1. Ti2SiC MAX phase, (10-12) face: r2SCAN work function 3.3 eV
2. CaHgO2 (R-3m): Boltzmann equation in the hybrid HSE06 share of the lattice thermal conductivity that is tunnelling between modes at 300 K by the Boltzmann equation in HSE06 1.23 %, ratio of the lattice thermal conductivity in HSE06 at 300 K in the best direction to that in the worst 1.58, lattice thermal conductivity in HSE06 at 300 K in the worst direction 11.64 W/(m K), mean width of the phonons, as a share of their frequency, in HSE06 at 300 K 2.1 %, mean lattice thermal conductivity at 300 K by the Boltzmann equation in HSE06 13.90 W/(m K)